Simulation summary

At the r2SCAN level, Cu2Mg2SbAs (Pm) shows an electrons per atom (filled shells, As 4s) of 1.8, a band centre from the Fermi level (filled shells, As 4s) of -11.69 eV, an electrons per atom (filled shells, As 4p) of 4.5 and a band centre from the Fermi level (filled shells, As 4p) of -3.82 eV.
At the r2SCAN+rVV10 level, Sr4SbSe2 (Cmcm) shows a mean Bader basin volume (Sr) of 22.4 Å³, a mean Bader basin volume (Sb) of 61.1 Å³ and a mean Bader basin volume (Se) of 42.5 Å³.
According to r2SCAN+U, CuMgO2 (I41/amd) has a magnetic moment of 0.00 μB per atom.
At the r2SCAN level, Sc4GeSiC2 (P-6m2) shows a band centre from the Fermi level (filled shells, Si 3p) of -1.96 eV, an electrons per atom (filled shells, C 2p) of 3.5 and a band centre from the Fermi level (filled shells, C 2p) of -1.81 eV.
According to r2SCAN+SOC, β-tellurium dioxide (Pbca) has a valence spin splitting of 0.00 meV, a valence spin splitting coefficient α of 0.00 eV Å, a conduction spin splitting of 0.00 meV and a conduction spin splitting coefficient α of 0.00 eV Å.
According to r2SCAN, Cu3RuSc4 (P4/mmm) has a plasma frequency of 4.82 eV, a rms Fermi velocity of 4.87 ×10⁵ m/s, a resistivity times mean free path of 10.8 ×10⁻¹⁶ Ω m², a lowest plasma frequency of 4.81 eV, a highest plasma frequency of 4.83 eV and a resistivity times mean free path along best axis of 10.8 ×10⁻¹⁶ Ω m².
At the HSE06 level, PuPb2CaO6 (P2_1/c) shows a computed band gap of 2.34 eV.
At the r2SCAN level, ThLa2 (I4/mmm) shows a formation energy of 0.00 eV per atom.
At the r2SCAN level, Pt4Ni3B2 (C2/m) shows a resistivity times mean free path along worst axis of 13.6 ×10⁻¹⁶ Ω m².
At the r2SCAN+rVV10 level, C10H8I4N2Pd (P21/c) shows a computed least direct gap of 2.05 eV and a computed band gap with spin-orbit coupling of 1.90 eV.
At the HSE06+SOC level, rhombohedral bismuth selenide (R-3m) shows an electron mass in the lightest direction of 0.069 m_e, an electron mass in the heaviest direction of 0.27 m_e, an electron density of states mass of 0.083 m_e, an effective density of conduction states at 300 K of 6e+17 per cm³, a hole mass of 0.18 m_e and a hole mass in the lightest direction of 0.15 m_e. In the lab, Bi2Se3 (R-3m) shows an electron mass of 0.155 m_e and a hole mass of 0.125 m_e.
At the HSE06 level, SnCd2Cs3Cl9 (P-3m1) shows a computed band gap of 2.29 eV.
At the r2SCAN level, Zr4AlSnN2 (P-6m2) shows a field gradient Vzz (N) of -0.12 ×10²¹ V/m², a field gradient's asymmetry (N) of 0.00, a quadrupole coupling size (N) of 0.059 MHz and a highest NQR line (N) of 0.044 MHz.
At the r2SCAN+rVV10 level, AgCuI2 (Pmn21) shows a volume of 30.3 Å³ per atom.
According to r2SCAN, HfCuNaSe3 (Pnma) has a quadrupole coupling size (Cu) of 10.5 MHz, a highest NQR line (Cu) of 5.30 MHz, a field gradient Vzz (Hf) of -6.93 ×10²¹ V/m², a field gradient's asymmetry (Hf) of 0.43, a quadrupole coupling size (Hf) of 565 MHz and a highest NQR line (Hf) of 119 MHz.
According to r2SCAN, Mn8Si (Fmm2) has a magnetisation of 0.51 T and a spin polarisation at Fermi level of -1 %.